Calculated properties

* (101) face of α-cristobalite (SiO2) bearing 4.9 single silanols (≡Si–OH) per square nanometre, reaction O-BF2* + H2O → O-BF(OH)* + HF (co-reactant's ligand exchange; following O-H* + BF3 → O-BF2* + HF; the grafted B is bonded to one O of the surface), 1.63 nm² surface cell: RPBE//r²SCAN+rVV10 (remark: not checked against measurements) ΔE_ads of the pre-reaction complex (negative when bound) -0.41 eV, reaction energy from separated reactants to separated products 0.07 eV, E(separated products) − E(separated reactants) at the best site found 0.04 eV, energy of reaction with all products still adsorbed, relative to the isolated reactants -0.13 eV, energy of desorption of the volatile reaction product 0.20 eV
* otherwise Cl-passivated Ge(001)-2×1 surface, reaction GeCl4(g) → GeCl3* + Cl* (dissociative adsorption) at the two atoms of one dimer (bare Ge and bare Ge), surface cell area 2.56 nm²: HSE06-D3(BJ)//r²SCAN+rVV10 with a ωB97M-V cluster correction (remark: not checked against measurements) adsorption energy of the reactant before it reacts (negative values mean binding) -0.79 eV, reaction energy from separated reactants to product -1.93 eV